DFT results

Crystal, Space group, System, Functional, Remark, Result
LaYSc2O6, Pmn21, -, MACE-MPA-0 (machine-learned potential), -, formation energy -3.68 eV per atom
Al5NiPtBa (010), Imm2, slab thickness = 14.4 Å, SOGGA, doubtful: it includes the strain energy of another functional's geometry, surface energy 1.43 J/m²
AgPt3 (11-20), R-3m, slab thickness = 4.1 Å, r²SCAN+SOC, -, density of states within about 0.2 eV of the Fermi level 1.360 states/eV per atom
Co3TaTi2, P4/mmm, "hafnium substitutional on titanium (Hf_Ti), 1-in-8 replacement", PBEsol, -, substitution energy 0.50 eV
Sn2Te3, R-3m, "sheet, 3 layers", LDA, doubtful, cleavage energy 0.31 J/m²
NiCo7Fe8, I4/mmm, "neutral cobalt vacancy defect (Vac_Co) (site 4 of 4), supercell of 32 atoms", PBEsol, -, density of states within about 0.4 eV of the Fermi level 0.890 states/eV per atom; spin polarisation near the Fermi level -63.96 %; net spin moment of the cell 67.34 μB; largest spin moment on one atom 2.788 μB
In2Ga5AlP8, P3m1, "neutral In-on-Ga antisite (site 3 of 5), 48-atom cell, from the pure elements", r²SCAN+D3(BJ)-ATM, -, formation energy 0.32 eV
Nb2AlLuO8, P1, "neutral oxygen vacancy defect (Vac_O) (site 8 of 8), supercell of 36 atoms", HSE06, -, calculated widest gap near the Fermi level 2.991 eV; calculated gap between filled and empty levels 1.857 eV